Calculated properties

Ba2AlSi in #11 was studied in r2SCAN, where its net spin moment equals 0.20 μB/atom.
Cu4AgSb in #216 was studied in r2SCAN, where its elastic constant C11 equals 175 GPa, its elastic constant C12 equals 94.2 GPa and its elastic constant C44 equals 53.1 GPa.
Sc2HfAs2 in #127 was studied in r2SCAN, where its mean atoms-in-molecules (AIM) charge on Sc equals 1.47 e, its mean atoms-in-molecules (AIM) charge on Hf equals 0.72 e and its mean atoms-in-molecules (AIM) charge on As equals -1.83 e.
Ag2ZnAl3 in #123 was studied in r2SCAN, where its average Bader volume of Ag equals 19.6 Å3, its average Bader volume of Zn equals 16.7 Å3 and its average Bader volume of Al equals 13.7 Å3.